baddeleyite (ZrO2), W substitutional on Zr (W(Zr)), charge -1, spin 3/2, about C1 symmetry, nucleus: O with 3 Zr at 2.14 to 2.25 Å and 1 W at 2.15 Å, 2.15 Å from the atom with the most spin; HSE06; principal component of A(¹⁷O) with the smallest absolute value -0.06 MHz; intermediate-magnitude principal value of the ¹⁷O hyperfine tensor 0.34 MHz; oxygen-17 hyperfine interaction tensor eigenvalue farthest from zero 3.91 MHz; core spin-polarisation contribution to A_iso(¹⁷O) 0.89 MHz
rutile TiO2 (P42/mnm, #136), complex formed by an Al substitutional on Ti and H at an interstitial site (Al(Ti)–H(i)), charge -1, spin 1/2, about C1 symmetry, nucleus: O with 3 Ti at 1.87 to 2.03 Å, 2.03 Å from the atom with the most spin, the higher in isotropic coupling's size of 2 such; HSE06; principal component of A(¹⁷O) with the smallest absolute value 0.61 MHz; intermediate-magnitude principal value of the ¹⁷O hyperfine tensor 7.66 MHz; oxygen-17 hyperfine interaction tensor eigenvalue farthest from zero 9.23 MHz; core spin-polarisation contribution to A_iso(¹⁷O) -1.10 MHz
B1 MgO, complex formed by a F substitutional on O and a vacancy on the Mg sublattice (F(O)–V(Mg)), charge +2, spin 3/2, about C2v symmetry, nucleus: O with 6 Mg at 2.08 to 2.14 Å, 5.12 Å from the atom with the most spin, mean of 2 alike; HSE06 (remark: HSE06, which gave the structure, may spread the hole too far); principal component of A(¹⁷O) with the smallest absolute value 1.07 MHz; intermediate-magnitude principal value of the ¹⁷O hyperfine tensor 1.11 MHz; oxygen-17 hyperfine interaction tensor eigenvalue farthest from zero -4.21 MHz; core spin-polarisation contribution to A_iso(¹⁷O) 1.41 MHz
monoclinic HfO2 (P21/c, #14), complex formed by a Si substitutional on Hf and N at an interstitial site (Si(Hf)–N(i)), charge +2, spin 1/2, about C1 symmetry, nucleus: O with 1 N at 1.30 Å and 2 Hf at 2.18 to 2.41 Å, 1.3 Å from the atom with the most spin; HSE06; principal component of A(¹⁷O) with the smallest absolute value 13.8 MHz; intermediate-magnitude principal value of the ¹⁷O hyperfine tensor 16.8 MHz; oxygen-17 hyperfine interaction tensor eigenvalue farthest from zero -96.9 MHz; core spin-polarisation contribution to A_iso(¹⁷O) 29.0 MHz
wurtzite ZnO, complex formed by a Cu substitutional on Zn and a Ga substitutional on Zn (Cu(Zn)–Ga(Zn)), charge +1, spin 1/2, about C1 symmetry, nucleus: O with 4 Zn at 1.97 to 1.98 Å, 4.97 Å from the atom with the most spin; HSE06; principal component of A(¹⁷O) with the smallest absolute value -0.69 MHz; intermediate-magnitude principal value of the ¹⁷O hyperfine tensor -0.70 MHz; oxygen-17 hyperfine interaction tensor eigenvalue farthest from zero -2.41 MHz; core spin-polarisation contribution to A_iso(¹⁷O) 0.41 MHz
Si2N2O (Cmc21, #36), complex formed by a B substitutional on Si and a B substitutional on Si (B(Si)–B(Si)), charge -1, spin 1/2, about C1 symmetry, nucleus: O with 1 B at 1.47 Å and 1 Si at 1.61 Å, 2.51 Å from the atom with the most spin; HSE06; principal component of A(¹⁷O) with the smallest absolute value -0.27 MHz; intermediate-magnitude principal value of the ¹⁷O hyperfine tensor -0.57 MHz; oxygen-17 hyperfine interaction tensor eigenvalue farthest from zero -14.6 MHz; core spin-polarisation contribution to A_iso(¹⁷O) 3.66 MHz
alpha-Al2O3 (R-3c, #167), Ca substitutional on Al (Ca(Al)), charge 0, spin 1/2, about C1 symmetry, nucleus: O with 4 Al at 1.84 to 1.98 Å, 4.92 Å from the atom with the most spin; HSE06; principal component of A(¹⁷O) with the smallest absolute value 0.71 MHz; intermediate-magnitude principal value of the ¹⁷O hyperfine tensor 0.76 MHz; oxygen-17 hyperfine interaction tensor eigenvalue farthest from zero -10.9 MHz; core spin-polarisation contribution to A_iso(¹⁷O) 3.04 MHz
rutile GeO2, complex formed by an As substitutional on Ge and a F substitutional on O (As(Ge)–F(O)), charge +1, spin 1/2, about Cs symmetry, nucleus: O with 3 Ge at 1.87 to 1.91 Å, 4.33 Å from the atom with the most spin, mean of 2 alike; HSE06 (remark: this charge is never the stable one); principal component of A(¹⁷O) with the smallest absolute value -12.4 MHz; intermediate-magnitude principal value of the ¹⁷O hyperfine tensor -12.4 MHz; oxygen-17 hyperfine interaction tensor eigenvalue farthest from zero -17.7 MHz; core spin-polarisation contribution to A_iso(¹⁷O) 1.09 MHz
HfSiO4 (I41/amd), Fe on Hf's site, charge -2, spin 2, about D2d symmetry, nucleus: O with 1 Si at 1.60 Å and 1 Hf at 2.03 Å, 2.39 Å from the atom with the most spin, mean of 4 alike; HSE06; principal component of A(¹⁷O) with the smallest absolute value -3.76 MHz; intermediate-magnitude principal value of the ¹⁷O hyperfine tensor -3.93 MHz; oxygen-17 hyperfine interaction tensor eigenvalue farthest from zero -8.26 MHz; core spin-polarisation contribution to A_iso(¹⁷O) 0.67 MHz
cubic Y2O3, complex formed by a Zr substitutional on Y and a vacancy on the Y sublattice (Zr(Y)–V(Y)), charge -1, spin 1/2, on the Y site with 6 O at a mean 2.28 Å and the Y site with 6 O at a mean 2.28 Å, about C1 symmetry, nucleus: O with 4 Y at 2.26 to 2.32 Å, 2.79 Å from the atom with the most spin; HSE06 (remark: this charge is never the stable one); principal component of A(¹⁷O) with the smallest absolute value 0.94 MHz; intermediate-magnitude principal value of the ¹⁷O hyperfine tensor 0.98 MHz; oxygen-17 hyperfine interaction tensor eigenvalue farthest from zero -20.7 MHz; core spin-polarisation contribution to A_iso(¹⁷O) 5.95 MHz
alpha-quartz SiO2 (P3221), Ga on Si's site next to S on O's site, charge 0, spin 1/2, about C1 symmetry, nucleus: O with 2 Si at 1.62 Å, 3.08 Å from the atom with the most spin; HSE06; principal component of A(¹⁷O) with the smallest absolute value -8.54 MHz; intermediate-magnitude principal value of the ¹⁷O hyperfine tensor -8.57 MHz; oxygen-17 hyperfine interaction tensor eigenvalue farthest from zero -19.3 MHz; core spin-polarisation contribution to A_iso(¹⁷O) 2.61 MHz
β-Ga2O3 (C2/m, #12), K substitutional on Ga (K(Ga)), charge +2, spin 2, on the Ga site with 4 O at a mean 1.84 Å, about C1 symmetry, nucleus: O with 3 Ga at 1.86 to 2.01 Å, 5.29 Å from the atom with the most spin; HSE06 (remark: a lower, rearranged state exists; the ground state is unsure); principal component of A(¹⁷O) with the smallest absolute value 2.84 MHz; intermediate-magnitude principal value of the ¹⁷O hyperfine tensor 2.93 MHz; oxygen-17 hyperfine interaction tensor eigenvalue farthest from zero -42.2 MHz; core spin-polarisation contribution to A_iso(¹⁷O) 13.0 MHz